First-principles data

- scheelite-type potassium periodate: HSE06 heat of formation -0.62 eV/atom [experiment: formation enthalpy -467.23 kJ/mol, or -0.80709 eV/atom (298 K)]